| crystal | symmetry | system | functional | surface energy [J/m²] |
|---|---|---|---|---|
| Sr₄CN₄ | Pnma | (001) surface plane | r2SCAN | 0.6 |
| Al₅Co₂Hf | I4/mmm | (101) surface plane | r2SCAN | 2.1 |